First-principles data

intermetallic TaTi [Pm-3m]; DFT (PBE); average volume per atom: 17.5 Å^3/atom
K6Cl5Br [P2/m]; MACE-MPA-0 (machine-learned potential); lowest Γ-point phonon frequency excluding acoustic modes (imaginary reported as negative): 54.32 1/cm
BiSbSeTe2 [R3m]; PBE+D3(BJ); unit-cell edge length a: 4.243 Å; c-axis length: 29.39 Å; calculated density: 7.229 g/cm³; ⟨d_NN⟩: 3.017 Å; average interlayer spacing: 9.796 Å
Al3PAs2 [Imm2], neutral antisite arsenic on the phosphorus sublattice, 30-atom cell, chemical potentials of the pure elements; WC (remark: doubtful: it includes the strain energy of another functional's geometry); energy of formation: 0.29 eV
intermetallic Au3Bi(100) surface [Pmmn], film 4.6 angstroms in thickness; PET-OMat-S (machine-learned potential); E_surf: 0.66 J/m2
ordered In0.6Al0.4P [Imm2]; PET-MAD-S 1.6 (machine-learned potential); bulk modulus B_0: 70 GPa
intermetallic La2Bi(100) surface [I4/mmm], film 4.6 angstroms in thickness; PET-OMAD-S (machine-learned potential); E_surf: 0.61 J/m2
cubic BiNa3(110) surface, film 10.8 angstroms in thickness; DFT (r2SCAN); E_surf: 0.37 J/m2
MnP-type NiSi [Pnma], (100) surface, 5.2 Å film; DFT (PBE); E_surf: 2.05 J/m2
ZrPtSn [F-43m]; hybrid DFT (HSE06); calculated E_g: 1.31 eV
Ga2ScIn3Cu6O12 [P-31m]; DFT (PBE) (remark: doubtful: it includes the strain energy of another functional's geometry); ΔE_mix vs. P-3m1 Cu2InGaO4 and P-3m1 Cu2InScO4: 7.609 meV/atom
ordered Hf0.75Zr0.25O2(010) surface [Immm], film 3.4 angstroms in thickness; DFT (PBE); E_surf: 1.97 J/m2
CuPt-ordered InP0.5As0.5(11-20) surface, film 6.3 angstroms in thickness; rSCAN; calculated direct gap E_g,dir: 1.101 eV
CaAlAs [P3m1]; PET-MAD-S 1.6 (machine-learned potential); average volume per atom: 24.3 Å^3/atom
orthorhombic MgSiN2, gold at the magnesium position, on 1 of 8 sublattice sites; revTPSS (remark: doubtful: it includes the strain energy of another functional's geometry); energy of substitution: 5.45 eV
InScSiGeO7 [P1]; WC; ΔE_f: -2.49 eV/atom
Hf2CN [C2/m]; DFT (PBE); density of states within about 0.2 eV of the Fermi energy: 0.231 states/eV per atom
ε-HfH2 [I4/mmm], neutral H vacancy, 24-atom cell, H-rich; DFT (PBEsol); energy of formation: 0.80 eV
ordered In0.5GaAl0.5O3 [Cm], neutral missing gallium atom (6-fold site), 30-atom supercell; PW91; M_tot per cell: 3 μ_B; largest local spin magnetic moment μ_spin: 0.627 μ_B
Rb3As5O9 [P31m]; DFT (PBEsol); unit-cell edge length a: 8.346 Å; c-axis length: 5.830 Å
ordered In0.5Ga0.5P(11-20) surface [P3m1], film 6.0 angstroms in thickness; HSE06@PBE; calculated E_g: 1.77 eV; vs experimental value: In0.5Ga0.5P (phase not stated): band gap 1.83 eV (p-type)
rocksalt SnSe(001) surface, film 9.1 angstroms in thickness; hybrid DFT (HSE06); calculated E_g: 0.69 eV; vs experimental value: bulk SnSe (Pnma): band gap 0.9 eV (approximate)
HSnPO3 [Cc], two-dimensional structure, 2 monolayers; HSE06@PBE; ionisation energy: 6.62 eV
cerium mercury oxide CeHgO3 [R32], neutral missing mercury atom, 30-atom cell, chemical potentials of the pure elements; PET-OMat-S (machine-learned potential); energy of formation: 2.34 eV
ordered In0.4Al0.6P0.6As0.4(11-20) surface [R3m], film 8.1 angstroms in thickness; HSEsol; calculated direct gap E_g,dir: 2.249 eV
lanthanum nickel phosphide LaNi2P2 [I4/mmm]; DFT (r2SCAN); density of states within about 0.2 eV of the Fermi energy: 0.367 states/eV per atom
Nb2Se3 [P21/m], (010) surface, 5.2 Å film; DFT (PBE); ⟨d_NN⟩: 2.534 Å; z_max − z_min of the slab's atomic positions: 4.395 Å; min. internuclear distance: 2.486 Å
ordered Sc0.5In0.5N(100) surface [C2/m], film 4.8 angstroms in thickness; DFT (PBEsol); ⟨d_NN⟩: 2.112 Å; z_max − z_min of the slab's atomic positions: 3.206 Å; min. internuclear distance: 2.047 Å
intermetallic FePt2Hg(110) surface [P4/mmm], film 8.1 angstroms in thickness; DFT (PBE) (remark: doubtful); spin polarisation of the electronic states near the Fermi level: -59.61 %
yttrium scandium indium nitride Y3Sc4InN8 [Pmmm], neutral missing yttrium atom (site 2 of 3), 32-atom supercell; DFT (PBEsol) (remark: doubtful: the moment doesn't fit the electron count, so bands are partly filled on this k-mesh); M_tot per cell: 0.525 μ_B; largest local spin magnetic moment μ_spin: 0.082 μ_B
cobalt silicide CoSi2, (111)-cut slab, film thickness ~12 Å; DFT (PBEsol); density of states within about 0.2 eV of the Fermi energy: 0.535 states/eV per atom
BP [P63/mmc], sheet, 5 layers; DFT-LDA; WF: 5.55 eV